Simulation summary

formula & symmetry & method & result \\
\hline
rhombohedral La$_3$O$_3$(BO$_3$) & R$\bar{3}$ & r²SCAN & D$_{calc}$ 5.50 g/cc; E$_{coh}$ per atom 6.81 eV per atom \\
cubic FeCo$_2$Ir & Fm$\bar{3}$m & r²SCAN & D$_{calc}$ 12.26 g/cc; decomposition energy (negative if stable) 54 meV atom⁻¹; E$_{coh}$ per atom 5.37 eV per atom; electronic density of states at the Fermi level N(E$_F$) 0.82 per eV per atom \\
trigonal TlBiF$_4$ & P3$_1$21 & GGA-PBE & D$_{calc}$ 7.02 g/cc; decomposition energy (negative if stable) 6 meV atom⁻¹; E$_{coh}$ per atom 3.74 eV per atom \\
tetragonal potassium hexafluoroniobate & P4$_2$/mcm & r²SCAN & D$_{calc}$ 3.05 g/cc; E$_{coh}$ per atom 4.97 eV per atom \\